Simulation summary

Within LDA, Mg-doped polar orthorhombic (Pca2_1) HfO₂ with Mg on 3.12% of cation sites, compensating vacancies on 1.56% and uncompensated vacancies on 3.12% of the O sites (zero stress, single Hf₃₁MgO₆₁ SQS, single domain, axis 1 ∥ long axis, axis 3 ∥ P (fluorite reference)) (remark: not checked against measurements) is found to have an elastic constant C11 of 395 GPa, an elastic constant C22 of 386 GPa, an elastic constant C33 of 375 GPa, an elastic constant C23 of 134 GPa, an elastic constant C13 of 130 GPa and an elastic constant C12 of 162 GPa.

The band of the antisymmetric N-H stretch of NH2 bonded to Hf (3 modes per cell) at the reacting site after the step N-HfCl(NH2)2* + NH3 → N-Hf(NH2)3* + HCl (earlier: HfCl4 binds at N-H and loses Cl as HCl, then NH3 replaces the grafted group's Cl with NH2, releasing HCl (twice)) on (0001)-oriented β-Si₃N₄ with 6.0 NH₂ and 6.0 NH surface species per nm² (1.5 nm² supercell) was studied in rev-vdW-DF2 (remark: not checked against measurements; the product may have lower forms), where its IR intensity per cell with the field normal to the surface equals 0.1 km/mol.

A vacancy–F defect pair (V_O–F_O) in alpha-quartz silica (spin-polarized, total moment 0 μB at charge state +3 and 1 μB at charge state +2, not the lowest-energy structure but a metastable one at charge state +2) was studied in HSE (remark: one charge is never the lowest (negative U); the pair isn't bound at some charges; an unsure charge correction; one vibration describes it poorly; such barriers missed their lab check, and real ones can be far lower), where its classical barrier to hole trapping by the defect in charge state +2, from configuration-coordinate curves equals 0.40 eV.

Within HSE, O vacancy in the vicinity of the a-InGaZnO₄/a-SiO₂ interface (model no. 2) (distance from interface 1 into the amorphous SiO₂: 0.4 Å) (remark: one site in one model; includes a wider rearrangement of the stack; an unsure charge correction; this method missed its lab check) is found to have a Fermi level above the amorphous InGaZnO₄ VBM at which charge states +2 and 0 have equal formation energy of 1.63 eV.